Calculated properties

Within r2SCAN+DMFT at 600 K, paramagnetic, tetragonal strontium titanium vanadium nitride Sr2TiVN4 (P4mm, No. 99) (double counting: following, bands: r2scan, kelvin: 600) is found to have a PM-state E_gap (DMFT) of 0.0 eV, a max. long-lived local moment m_z (DMFT, PM phase) of 0.82 μ_B and a maximum instantaneous local moment along a single axis (DMFT) of 1.67 μ_B.
Within r2SCAN meta-GGA, orthorhombic ZrMnOs intermetallic (Imma, No. 74) is found to have a net magnetic moment μ of 0.00 μB/atom.
triclinic barium tungsten oxide BaW2O7 (P-1, No. 2) was studied in r2SCAN meta-GGA, where its net magnetic moment μ equals 0.00 μB/atom.
Within the RPA on the bulk modulus (on r2SCAN's orbitals), orthorhombic niobium nitride Nb3N (C222_1, No. 20) is found to have a B_RPA of 228 GPa.
Within r2SCAN meta-GGA, tetragonal W5Ga intermetallic (P4/nmm, No. 129) (no spin) is found to have a formation energy from the elements of 0.05 eV per atom.
monoclinic TaRu intermetallic (P2/m, No. 10) was studied in r2SCAN meta-GGA, where its formation energy from the elements equals -0.42 eV per atom.
Within r2SCAN+rVV10, tetragonal Co2Hf2In2Pd4Sb3Sc3 (I-4m2, No. 119) is found to have a net magnetic moment μ of 0.00 μB/atom.
Within r2SCAN meta-GGA, Lu2ZrO5 (P1) is found to have a net magnetic moment μ of 0.00 μB/atom.
Within r2SCAN+U+rVV10, triclinic FeO6Sb3 (P-1, No. 2) is found to have a formation energy from the elements of -1.47 eV per atom.
monoclinic gallium hafnium oxide Ga2HfO5 (C2/c, No. 15) was studied in r2SCAN meta-GGA, where its theoretical density equals 7.73 g/cm^3, its energy relative to competing phases equals 78 meV per atom and its atomisation energy per atom equals 5.93 eV per atom.
hexagonal BiGeSe4 (P6_3/mmc, No. 194) was studied in r2SCAN+rVV10, where its volume equals 25.3 Å³ per atom.
tetragonal zinc manganese tin nitride ZnMnSn2N4 (I-4, No. 82) was studied in HSE06 hybrid DFT, where its calculated energy gap equals 0.75 eV.
Mn4PbAs2 (P63/mmc) was studied in r2SCAN with spin-orbit coupling in second variation, where its μ_orb of the most magnetic atom (r2SCAN) equals 0.032 μ_B.
Within DFT (PBEsol), the (10-10) surface of FeNi6B3 (P63mc) is found to have an electron work function of 5.03 eV.
tetragonal CsFMoO3 (P-42_1m, No. 113) was studied in r2SCAN+rVV10, where its volume equals 16.2 Å³ per atom.
Within r2SCAN+rVV10, orthorhombic HfSe4Te (Cmc2_1, No. 36) is found to have a volume of 27.7 Å³ per atom.
hexagonal hafnium molybdenum carbide HfMo4C5 (P6_3/mmc, No. 194) was studied in r2SCAN meta-GGA, where its net magnetic moment μ equals 0.00 μB/atom.
tetragonal lutetium manganese carbide LuMnC (P4_2/mmc, No. 131) was studied in DFT (PBEsol), where its bulk modulus K equals 132 GPa.
tetragonal Mn4Pd intermetallic (I4/m, No. 87) was studied in r2SCAN meta-GGA, where its bulk modulus K equals 97 GPa.
rhombohedral thallium bismuth telluride TlBiTe2 (R-3m, No. 166) was studied in r2SCAN meta-GGA, where its formation energy from the elements equals -0.36 eV per atom.
La2Yb2Te5 (I4/mmm) was studied in r2SCAN+rVV10 (remark: the magnetic order is undecided), where its net magnetic moment μ equals 0.12 μB/atom.
Within r2SCAN meta-GGA, orthorhombic titanium germanide Ti5Ge (Cmcm, No. 63) is found to have a theoretical density of 5.25 g/cm^3, an energy relative to competing phases of 51 meV per atom, an atomisation energy per atom of 4.83 eV per atom and a total density of states (TDOS) at E_F of 0.73 per eV per atom.
Within r2SCAN meta-GGA, cubic PrPtSn intermetallic (F-43m, No. 216) is found to have a N_Pt,d(E_F) of 0.69 per eV per Pt atom.
Within r2SCAN+rVV10, orthorhombic Bi2CMg5 (Cmc2_1, No. 36) is found to have a formation energy from the elements of -0.13 eV per atom.
monoclinic LaLiO7TiY2 (P2_1, No. 4) was studied in r2SCAN meta-GGA, where its net magnetic moment μ equals 0.00 μB/atom.
Within DFT (PBEsol), rhombohedral Mn2CuBe7Al2 intermetallic (R-3m, No. 166) is found to have a theoretical density of 4.25 g/cm^3, an energy relative to competing phases of -3 meV per atom and a total density of states (TDOS) at E_F of 0.33 per eV per atom.
orthorhombic calcium lanthanum gallium sulfide Ca2LaGaS5 (Cmc2_1, No. 36) was studied in r2SCAN meta-GGA, where its net magnetic moment μ equals 0.00 μB/atom.
Within r2SCAN meta-GGA, a (20-1) slab of monoclinic molybdenum manganese carbide MoMn4C2 (C2/c, No. 15) is found to have a specific surface energy of 2.05 J/m^2.
Within r2SCAN+rVV10, triclinic aluminum hafnium sulfide Al2HfS5 (P-1, No. 2) is found to have a calculated smallest valence-to-conduction band separation at the same k-point of 1.67 eV.
triclinic CLi3MgO7P (P-1, No. 2) was studied in HSE06 hybrid DFT, where its calculated smallest valence-to-conduction band separation at the same k-point equals 7.49 eV, its theoretical density equals 2.52 g/cm^3 and its energy relative to competing phases equals 38 meV per atom.
Within r2SCAN meta-GGA, cubic yttrium rhodium germanide Y4Rh7Ge6 (Im-3m, No. 229) is found to have a formation energy from the elements of -1.00 eV per atom.
Within r2SCAN meta-GGA, Sr2MgIn2N4 (C2/c) is found to have a volume of 16.4 Å³ per atom.